Simulation summary

formula; symmetry; case; theory; remark; result
nickel disilicide (NiSi2); Fm-3m, #225; isolated 1.24 nm thick (111) slab, conduction along [1-21] at 300 K, slab of 12 atomic layers cleaved to leave Si 0.78 Å above the underlying Ni plane on each face, ordered array of 8 Cl adatoms per nm² on the upper face; PBEsol on rescaled r2SCAN geometries; not checked against measurements; "ballistic conductance per width (Fermi level shifted by -0.2 eV) 8.20 G₀/nm; ballistic conductance per width (Fermi level shifted by -0.1 eV) 7.88 G₀/nm; ballistic conductance per width (Fermi level shifted by +0.1 eV) 8.24 G₀/nm; ballistic conductance per width (Fermi level shifted by +0.2 eV) 8.91 G₀/nm"
molybdenum (Mo); Im-3m, #229; isolated 1.12 nm thick (110) slab, thickness: 5 atomic layers, top-side adsorbate: ordered Cl at 7.1 atoms/nm², temperature: 300 K, transport direction: [001]; r²SCAN; "not checked against measurements; the adsorbed atoms are so close that they probably repel and overlap"; "ballistic conductance per width (Fermi level shifted by -0.2 eV) 14.8 G₀/nm; ballistic conductance per width (Fermi level shifted by -0.1 eV) 13.5 G₀/nm; ballistic conductance per width (Fermi level shifted by +0.1 eV) 13.3 G₀/nm; ballistic conductance per width (Fermi level shifted by +0.2 eV) 15.4 G₀/nm"
PtAl; P213; free-standing 0.24 nm thick (100) film, 2 atomic layers, both faces Al/Pt-terminated and cut 0.92 Å above the next Al/Pt layer, 300 K, current along the more conductive in-plane <100> axis; PBEsol + non-self-consistent spin-orbit coupling on rescaled r2SCAN geometries; not checked against measurements; "ballistic conductance per width (Fermi level shifted by -0.2 eV) 3.85 G₀/nm; ballistic conductance per width (Fermi level shifted by -0.1 eV) 3.93 G₀/nm; ballistic conductance per width (Fermi level shifted by +0.1 eV) 4.04 G₀/nm; ballistic conductance per width (Fermi level shifted by +0.2 eV) 4.08 G₀/nm"
titanium(III) nitride (TiN); Fm-3m, #225; isolated 0.85 nm thick (100) slab, 4-layer slab at 300 K, current in the [011] direction; r²SCAN; not checked against measurements; "ballistic conductance per width 13.9 G₀/nm; ballistic conductance per cross-sectional area 1.28 ×10¹⁵ S/m²; ratio to the bulk's ballistic conductance per area 1.01; ratio to the bulk's conductivity (at the same constant relaxation time) 0.858"